Task: estimate the BEEF-vdW result for a neutral niobium antisite on the zirconium site in NbTaTe₈Zr₂ in P-3m1 (calculated in a cell of 36 atoms).
Answer: density of states within about 0.4 eV of the Fermi energy 0.555 states/eV per atom

Q: What does optB88-vdW give for a rhodium-for-titanium substitution in rock-salt NTi (1/16 substitution)?
A: The density of states within about 0.4 eV of the Fermi energy is 0.496 states/eV per atom.

Task: estimate the HSE12s result for a neutral selenium antisite on the zirconium site in WC-type SeZr (calculated in a cell of 54 atoms).
Answer: density of states within about 0.4 eV of the Fermi energy 0.200 states/eV per atom

Task: estimate the LDA result for Al₈Mo₃ in C2/m.
Answer: density of states within about 0.4 eV of the Fermi energy 0.208 states/eV per atom